Crystal & Space group & Method & Result \\
\hline
Sr2CuAsO6 & Fm-3m, cubic & DFT-PBEsol & electronic density of states near the Fermi level (within about 0.4 eV) 0.536 states/eV per atom \\
In3P2Sb & I-4m2 & PET-OMat-S (machine-learned potential) & formation energy per atom -0.15 eV/atom \\